Computed values

formula & system & method & remark & electric quadrupole coupling constant C_Q of the ²H nucleus [MHz] & asymmetry parameter of the nuclear quadrupole interaction \\
\hline
amorphous InGaZnO$_4$ & H atom (neighbours Zn at 1.65 Å (which has 3 O), In at 2.16 Å (5 O), In at 2.43 Å (5 O); nearest O at 2.62 and 2.67 Å) at an O vacancy holding two H (charge +2; as one H on metal and a hydroxyl; the missing O was bonded to 3 In and 1 Zn; nearest metals Zn at 1.7 Å, In at 2.2 Å, In at 2.3 Å, In at 2.5 Å and Zn at 3.0 Å) & DFT (r2SCAN) & such values missed their lab check, which had only other elements; a learned potential made the glass & 0.049 & 0.24 \\
amorphous InGaZnO_x (In/Ga/Zn molar ratio 1/3/2) & H atom (of a hydroxyl; nearest O at 0.991 and 1.69 Å; its O has Ga at 1.90 Å (which has 4 O), Ga at 1.96 Å (4 O)) at interstitial H (charge -1; as a hydroxyl; nearest metals Ga at 2.4 Å, Ga at 2.5 Å, Ga at 2.5 Å, Ga at 2.7 Å and In at 3.3 Å) & LAK on r²SCAN geometries & such values missed their lab check, which had only other elements; a learned potential made the glass; it may ionize in a larger cell; metals trap two of the electrons, and in HSE06 such forms are almost never as stable as charge +1 & 0.211 & 0.10 \\
amorphous InGaZnO_x (In/Ga/Zn molar ratio 1/3/6) & H atom (neighbours Zn at 1.70 Å (which has 3 O), Zn at 1.75 Å (3 O); nearest O at 2.55 and 2.65 Å) at interstitial H (charge -1; as H on metal; nearest metals Zn at 1.7 Å, Zn at 1.7 Å, Zn at 2.9 Å, Ga at 3.0 Å and Zn at 3.3 Å) & DFT (r2SCAN) & such values missed their lab check, which had only other elements; a learned potential made the glass; usually not the lowest form at this charge; includes a lasting rearrangement of the glass & 0.060 & 0.18 \\
amorphous In-Ga-Zn oxide (In:Ga:Zn = 3:1:2) & H atom (of a hydroxyl; nearest O at 0.995 and 1.72 Å; its O has Zn at 1.99 Å (which has 4 O), Zn at 2.04 Å (3 O), In at 2.40 Å (6 O)) at interstitial H (charge -1; as a hydroxyl; nearest metals Zn at 2.4 Å, Zn at 2.4 Å, Zn at 2.5 Å, In at 2.8 Å and In at 2.9 Å) & LAK on r²SCAN geometries & such values missed their lab check, which had only other elements; a learned potential made the glass; metals trap two of the electrons, and in HSE06 such forms are almost never as stable as charge +1 & 0.204 & 0.00 \\
amorphous InGaZnO_x (In/Ga/Zn molar ratio 2/2/1) & H atom (of a hydroxyl; nearest O at 0.991 and 1.64 Å; its O has Zn at 1.92 Å (which has 4 O), In at 2.06 Å (5 O)) at interstitial H (charge -1; as a hydroxyl; nearest metals Zn at 2.4 Å, Ga at 2.5 Å, In at 2.5 Å, In at 3.0 Å and Ga at 3.2 Å) & DFT (r2SCAN) & such values missed their lab check, which had only other elements; a learned potential made the glass; it may ionize in a larger cell; metals trap two of the electrons, and in HSE06 such forms are almost never as stable as charge +1 & 0.208 & 0.09 \\
amorphous InGaZnO_x (In/Ga/Zn molar ratio 1/2/1) & H atom (neighbours Ga at 1.66 Å (which has 4 O), Ga at 1.75 Å (4 O); nearest O at 2.35 and 2.40 Å) at an O vacancy holding one H (charge -1; as H on metal; the missing O was bonded to 1 In, 2 Ga and 1 Zn; nearest metals Ga at 1.8 Å, In at 2.0 Å, In at 2.2 Å, Zn at 2.5 Å and In at 3.2 Å) & HSE06 on r²SCAN geometries & such values missed their lab check, which had only other elements; a learned potential made the glass; the structure isn't a minimum in HSE06; metals trap two of the electrons, and in HSE06 such forms are almost never as stable as charge +1 & 0.092 & 0.12 \\